DFT results

Calculations on Y3RhZn2 in P4/mmm with PBEsol yield a theoretical VBM–CBM gap of 0.00 eV. Calculations on ordered Ga0.4Sc0.6N in I4/mmm (in the unit cell of Ga2Al3N5) with OFR2 (remark: doubtful: the gap is so narrow that the bands may be crossed or inverted) yield a theoretical VBM–CBM gap of 0.08 eV.